Calculated properties

1. CaIn2PbBr6 in R3: r2SCAN+SOC energy of formation -1.4 eV per atom
2. Ba₂ZrTaO₆ in Fm3̄m: HSE06 hybrid DFT density of states within about 0.2 eV of the Fermi level 0.174 states/eV per atom